Calculated properties

Zr5N2 in C2/c, (331)-oriented surface
functional: r2SCAN
work function: 3.10 eV